DFT results

Compound, Space group, Case, Functional, Remark, Result
gallium monophosphide (GaP), -, Bi dopant on a Ga site, DD-RSH-CAM, -, highest stable charge 2 e; lowest stable charge 0.00 e
zinc-blende AlP, F-43m, Ag on Al's site, DD-RSH-CAM, -, highest stable charge 1 e; lowest stable charge -2 e
tetragonal germanium(IV) oxide, -, C dopant on an O site, DD-RSH-CAM, -, highest stable charge 6 e
MgZn3Se4, No. 215, "interstitial Fe, ordered phase of the alloy", HSE06, a lower state may be missing; a further charge may be stable; this method missed its lab check, highest stable charge 2 e; lowest stable charge 0.00 e
hafnon (hafnium(IV) silicate), -, Pt dopant on a Si site, HSE06, a further charge may be stable, highest stable charge 2 e; lowest stable charge -4 e
Al8SbAs7, F-43m, "Ru on Al's site, an ordered alloy, on the 16e site with 3 As + 1 Sb neighbours at a mean 2.49 Å", r²SCAN with HSE06 band edges, -, highest stable charge 1 e; lowest stable charge -1 e
ordered inverse spinel dizinc stannate, No. 91, interstitial C, r²SCAN with HSE06 band edges, a further charge may be stable; a lower state may be missing, highest stable charge 4 e; lowest stable charge 0.00 e
tetragonal barium metatitanate, No. 99, "C dopant on an O site, Wyckoff position 2c, coordinated by 2 Ti at an average distance of 1.99 Å", HSE06, the perfect host is probably unstable at 0 K; a further charge may be stable, highest stable charge 6 e
YAG (yttrium aluminium garnet), -, B dopant on an Y site, HSE06, a charge may not be stable; a further charge may be stable, highest stable charge 1 e
rhombohedral diantimony tritelluride, -, Ag dopant on a Sb site, DD-RSH-CAM, a further charge may be stable; this method missed its lab check, highest stable charge 0.00 e; lowest stable charge -2 e
hafnium zirconate (HfZrO4), No. 4, "Pd dopant on a Hf site, ordered phase of the alloy", HSE06, the carriers may be the host's own; a charge may not be stable, highest stable charge 2 e
InAlP2, No. 115, Mg dopant on an Al site, HSE06, not checked against measurements, highest stable charge 0.00 e; lowest stable charge -1 e